Calculated properties

When the point defect B<sub>Ge</sub> (next to 2 S and 4 Se) in Sn<sub>2</sub>Ge<sub>2</sub>SSe<sub>7</sub> (Pm, No. 6) (1 out of 4) is calculated with r²SCAN+D3(BJ), the calculated occupied-unoccupied gap is 0.000 eV.